When LiAl(CN2)2 in Pbcn is calculated with r²SCAN+D4, harmonic, the lowest optical phonon at Γ (negative if imaginary) by r2SCAN is 78 cm⁻¹, the highest phonon at Γ without the LO shift by r2SCAN is 2322 cm⁻¹, the lowest phonon among the waves that double the cell (negative if imaginary) by r2SCAN is 50 cm⁻¹, the most imaginary phonon (negative, or 0 if there is none) by r2SCAN is 0 cm⁻¹, the top of the phonon spectrum by r2SCAN is 2322 cm⁻¹ and the mean phonon frequency by r2SCAN is 625 cm⁻¹.

When vacancy-ordered double perovskite K$_2$PdCl$_6$ in Fm$\bar{3}$m is calculated with r²SCAN+rVV10, the formation energy is -1.47 eV per atom. When it is measured, the formation enthalpy is -1187 kJ/mol (single crystal, 298 K).

We ran r2SCAN on Li$_4$(BH$_4$)Cl$_3$ in P6$_3$mc and found that its calculated least direct gap is 6.84 eV.

When high-temperature clinoenstatite (MgSiO$_3$) in C2/c is calculated with r2SCAN, the density is 3.10 g/cm³, the energy above competing phases is 7 meV/atom and the cohesive energy is 6.04 eV/atom. Measurements on MgSiO3 (phase not stated) find a density of 3.192 g/cm³ (298 K, monoclinic crystals).

When lead platinum fluoride (PbPtF$_8$) in P$\bar{1}$ is calculated with r²SCAN+rVV10, the magnetic moment is 0.00 μB per atom.

We ran r²SCAN+rVV10 on K2TeO3 in P63 and found that its magnetic moment is 0.00 μB per atom.

We ran r2SCAN on barium calcium fluoride (BaCaF$_4$) in Cmc2$_1$ and found that its density is 3.98 g/cm³, its energy above competing phases is 71 meV/atom and its cohesive energy is 5.42 eV/atom.

When cesium lanthanum tungsten oxide (CsLaW$_2$O$_8$) in P$\bar{3}$m1 is calculated with r²SCAN, of the electrons alone, at long wavelengths, the refractive index is 1.634 and the birefringence is 0.038.

We ran r2SCAN on Mn$_2$SbAs in P$\bar{6}$m2 and found that its largest atomic moment is 3.84 μB, its magnetisation is 1.11 T, its size of the spin polarisation at Fermi level is 5 % and its lead of parallel spins over the best other order is 66 meV per magnetic atom.

When ZrO(SO$_4$) in C2/c is calculated with r2SCAN (remark: without LO-TO splitting), the highest zone-center phonon is 1202 cm⁻¹.

When Ba2AsCl in R-3m is calculated with G0W0@r²SCAN (with r²SCAN's spin-orbit coupling added), the calculated least direct gap by G0W0 with spin-orbit coupling is 2.29 eV and the calculated excess of the least direct gap over the band gap by G0W0 with spin-orbit coupling is 0.07 eV.

When LiSrBr3 in Cmcm is calculated with r²SCAN+rVV10, the static dielectric constant is 13.1.